* MnFe2Zn in P4/mmm: optB86b-vdW net magnetization 0.18 μB/atom
* CoAl2SeO8 in Cmmm: DFT-PBEsol net magnetization 0.08 μB/atom